bare (100) face of TiN, MoO2Br2 adsorbed on a full inhibitor layer of acetic acid (bound by AcOH → C2H3O2* + ½ H2; 5.6 per nm²), less one molecule per cell,, surface cell area 1.78 nm² / r²SCAN+rVV10 / shortest distance from the molecule's O to the surface's Ti: 1.96 angstrom / Mo height of the precursor above the pristine layer's top heavy atom: -1.1 angstrom / net Bader charge of the adsorbed molecule: -1.05 e